Simulation summary

compound & space group & theory & remark & result \\
\hline
tetragonal Cu₃HoPb₂Sr₂O₈ & P4/mmm & HSE06 hybrid DFT & 4f levels left out & calculated direct band gap 2.20 eV \\
monoclinic BiSr₃O₅ & Cc & r2SCAN meta-GGA & - & magnetic moment per atom 0.0 μB/atom \\